Computed values

Compound  System  Theory  Remark  Result
SiO₂ (amorphous, densified)  reaction Si-O + H2 → Si-H + H-O of one molecule with one Si-O bond, at one 1.62 Å bond picked as typical, with the attacked Si bonded to 4 O, and the leaving O to 2 Si at an angle of 137° to the bond, at the transition state  r²SCAN+rVV10  the glass is a bond-switching model  imaginary wavenumber with the rest of the glass held still 930 cm-1; distance from the attacked Si to the leaving O 1.80 Å; distance from the attacked Si to the molecule's attacking H 1.62 Å; distance from the molecule's attacking H to the transferred H 1.23 Å; distance from the leaving O to the transferred H 1.08 Å
amorphous-phase SnO₂  reaction Sn-O + CH3OH → Sn-OCH3 + H-O of one molecule with one Sn-O bond, at one 2.09 Å bond picked for a low product, with the attacked Sn bonded to 6 O, and the leaving O to 3 Sn at angles of 106° and 124° to the bond, at the transition state  r²SCAN+rVV10  a learned potential made the glass; a higher saddle may lie on the way  imaginary wavenumber with the rest of the glass held still 606 cm-1; distance from the attacked Sn to the leaving O 2.86 Å; distance from the attacked Sn to the molecule's O 2.18 Å; distance from the molecule's O to the transferred H 0.98 Å; distance from the leaving O to the transferred H 1.75 Å
amorphous-phase GeSe  reaction Ge-Se + NH3 → Ge-NH2 + H-Se of one molecule with one Ge-Se bond, at one 2.5 Å bond picked for a low transition state, with the attacked Ge bonded to 2 Se, and the leaving Se to 2 Ge at an angle of 93° to the bond, at the transition state  r²SCAN+rVV10  a learned potential made the glass; the attacked bond doesn't fully break  imaginary wavenumber with the rest of the glass held still 331 cm-1; distance from the attacked Ge to the leaving Se 2.85 Å; distance from the attacked Ge to the molecule's N 1.87 Å; distance from the molecule's N to the transferred H 1.85 Å; distance from the leaving Se to the transferred H 1.54 Å
Si-rich a-SiN:H with 13 at.% H (Si₅₂N₅₆H₁₆ model)  reaction Si-N + HCl → Si-Cl + H-N of one molecule with one Si-N bond, at one 1.71 Å bond picked as typical, with the attacked Si bonded to 4 N, and the leaving N to 3 Si at angles of 105° and 117° to the bond, at the transition state  r²SCAN+rVV10  the glass is a bond-switching model; the attacked bond doesn't fully break  imaginary wavenumber with the rest of the glass held still 936 cm-1; distance from the attacked Si to the leaving N 1.76 Å; distance from the attacked Si to the molecule's Cl 2.69 Å; distance from the molecule's Cl to the transferred H 1.50 Å; distance from the leaving N to the transferred H 1.47 Å